Calculated properties

## Y2Se3 (yttrium selenide) (Fddd), (001) facet
learned potential, on a structure that it relaxed and DFT didn't results
adsorption energy of O by a learned potential, on a structure that it relaxed and DFT didn't: 0.82 eV
adsorption energy of S by a learned potential, on a structure that it relaxed and DFT didn't: 0.17 eV
adsorption energy of O less that of S by a learned potential, on a structure that it relaxed and DFT didn't: 0.66 eV

## FeRuGe3 (iron ruthenium germanide) (P-4c2)
r2SCAN results
largest atomic moment: 1.55 μB
magnetisation: 0.00 T
lead of parallel spins over the best other order: -68 meV per magnetic atom

## MnV2O7 (manganese vanadium oxide) (R-3)
r2SCAN+U results
bulk modulus: 39 GPa

## CaO6TeZr (P312)
HSE06 results
calculated least direct gap: 4.75 eV

## NaCuTe (sodium copper telluride) (P6_3/mmc)
the study of doping limits (r2SCAN+rVV10, against HSE06's band edges) results
p-type doping limit above the valence-band top: -1.06 eV
n-type doping limit below the conduction-band bottom: 1.56 eV

## Pd3Au7 intermetallic (Cm)
r2SCAN results
density: 16.89 g/cm³
energy above competing phases: 28 meV/atom
cohesive energy: 3.70 eV/atom
states at Fermi level: 0.34 per eV per atom

## Sc5Ge3 (scandium germanide) (P6_3/mcm), (11-22) facet
r2SCAN results
surface energy: 1.4 J/m2

## CuNbO3 (copper niobium oxide) (R-3)
r2SCAN results
calculated band gap: 1.3 eV
experiment: CuNbO3 (phase not stated): band gap = 2.0 eV (approximate)

## LaPSrTe (Pmmn)
HSE06+D3 results
calculated least direct gap: 1.24 eV
density: 5.24 g/cm³
energy above competing phases: 95 meV/atom

## BaPd2Sn (P63/mmc)
r2SCAN results
energy of formation: -0.7 eV/atom

## β-O3Te
r2SCAN results
electronic permittivity by r2SCAN: 4.54

## CeAl31N32 (cerium aluminum nitride) (P-43m), neutral N vacancy defect (VN)
r2SCAN results
change of the net moment by a vacancy: 1 μB

## CoNi4Al3 intermetallic (Cmmm)
r2SCAN results
largest atomic moment: 1.55 μB
magnetisation: 0.00 T
size of the spin polarisation at Fermi level: 0.00 %
lead of parallel spins over the best other order: -69 meV per magnetic atom

## WO3 (tungsten oxide) (Ima2)
HSE06 results
remark: with a line 89% as strong at 84 cm⁻¹
strongest Raman line above 50 cm⁻¹ in HSE06: 818 cm⁻¹

## BaLaS2 (barium lanthanum sulfide) (R-3m)
r2SCAN results
volume: 29 Å³/atom

## hexagonal Laves phase Co2Mg
r2SCAN results
volume: 13 Å³/atom

## Sr3AlN3 (strontium aluminum nitride) (P2_1/c), (10-2) facet
r2SCAN+rVV10 results
surface energy: 1.1 J/m2

## YO (yttrium oxide) (R-3m)
r2SCAN results
surface energy of the lowest termination of the easiest face: 1.06 J/m²
work function of the lowest termination of the easiest face: 3.68 eV

## GaAlS3 (gallium aluminum sulfide) (P-3m1)
r2SCAN+rVV10 results
net moment: 0.0 μB/atom

## TiMnP (titanium manganese phosphide) (Pnma)
r2SCAN results
bulk modulus: 165 GPa

## SSe2Zn3 (Cc)
r2SCAN+rVV10 results
energy of formation: -0.9 eV/atom

## CsLaTe2 (cesium lanthanum telluride) (Cmcm)
r2SCAN+rVV10 results
density: 5.23 g/cm³
cohesive energy: 4.23 eV/atom

## Fe17Pt2 (I4/mmm)
r2SCAN results
volume: 12 Å³/atom

## MoPd25Sn6 intermetallic (Pm-3m)
r2SCAN results
density: 11.44 g/cm³
energy above competing phases: 25 meV/atom
cohesive energy: 4.36 eV/atom
states at Fermi level: 0.34 per eV per atom

## TmRhGe (thulium rhodium germanide) (Pnma), (101) facet
r2SCAN results
surface energy: 1.3 J/m2

## NiPt intermetallic (P3m1), (0001) facet, slab: large
r2SCAN results
adsorption energy of F by r2SCAN: 0.89 eV

## GeHf4Sc2Se12 (C2/m)
r2SCAN results
shear modulus: 25 GPa
Young's modulus: 60 GPa

## ScNbNi6 (P-6m2)
r2SCAN results
density: 8.38 g/cm³
cohesive energy: 5.13 eV/atom
states at Fermi level: 0.304 per eV per atom

## Hf2LaN10Ta2Y3 (Pm)
r2SCAN results
bulk modulus: 184 GPa

## RhAl2 intermetallic (Fm-3m)
r2SCAN results
volume: 16 Å³/atom

## NbPd3Te (niobium palladium telluride) (Pmmn)
r2SCAN results
calculated band gap: 0.0 eV

## CaY2ZrTe6 (calcium yttrium zirconium telluride) (C2/m)
r2SCAN+rVV10 results
density: 5.34 g/cm³
energy above competing phases: 41 meV/atom
cohesive energy: 4.69 eV/atom